Calculations on the Ti_{Ta} defect in calcium pyrotantalate (Ca2Ta2O7) (space group C2/m) with r2SCAN with HSE06 band edges (remark: further charges may be stable) yield a number of unpaired electrons per defect of charge +1 of 0.00, a number of unpaired electrons per defect of charge 0 of 1 and a number of unpaired electrons per defect of charge -1 of 0.00.
Calculations on the H_{i} defect in indium(III) selenide (In2Se3) (space group Cc) with r2SCAN+rVV10 with HSE06 band edges (remark: further charges may be stable) yield a (+1/−1) defect level above the top of the valence band of 1.46 eV and a (+1/−1) defect level below the bottom of the conduction band of 0.02 eV.
Calculations on the (10-10) facet of C14 Laves phase TaFe2 (Ta2Fe termination above 2 Fe) with r2SCAN yield a surface formation energy of 2.91 J m-2.
With r2SCAN, we obtain for the (102) surface of Co2Si3 (space group P-4c2) (ending in Si over Si and Si) an E_vac − E_F of 4.76 eV.
Calculations on the V_{As} defect in ZnInGeAs3 (space group Cm) (Wyckoff site 2a, x = 0.51, y = 0, z = 0.23) with r2SCAN+rVV10 with HSE06 band edges (remark: further charges may be stable) yield a (+1/0) defect level above the top of the valence band of 0.23 eV and a (+1/0) defect level below the bottom of the conduction band of 0.07 eV.
Calculations on the V_{Li} defect in Li2ScIO6 (space group R3) (Wyckoff site 3a, x = 0, y = 0, z = 0.49) with r2SCAN with HSE06 band edges (remark: further charges may be stable) yield a zero-phonon line for electron capture in charge state 0 of 3.46 eV, a d_FC (electron capture, initial charge state 0) of 1.23 eV, an average vibrational quantum for electron capture by a centre of charge 0 of 62 meV, a lower-bound Huang-Rhys factor for capture of an electron by the defect with charge 0 of 19.7, a classical electron capture barrier ΔE_b (initial charge 0) of 1.02 eV and a free-to-bound emission peak (radiative electron capture, initial q = 0) of 2.24 eV.
Calculations on O on F's site in BaCa2(CO3)2F2 (space group Cmcm) (in the growth that favours it most) with r2SCAN with HSE06 band edges (remark: further charges may be stable) yield a defect formation energy at the valence band maximum (q = 0) of 1.60 eV and a defect formation energy at the valence band maximum (q = -1) of 3.96 eV.
With r2SCAN with HSE06 band edges, we obtain for the Mg_{Na} defect in Na2BeSiO4 (space group P21/c) (4e Wyckoff site, (x, y, z) = (0.0, 0.21, 0.11)) (remark: further charges may be stable) a number of unpaired electrons per defect of charge +1 of 0.00 and a number of unpaired electrons per defect of charge 0 of 1.